formula	space group	theory	calculated largest energy gap near the Fermi level [eV]	calculated HOMO-LUMO energy gap ΔE_HL [eV]
GaAl5As6	Pmm2	DFT-PBEsol	1.319	1.319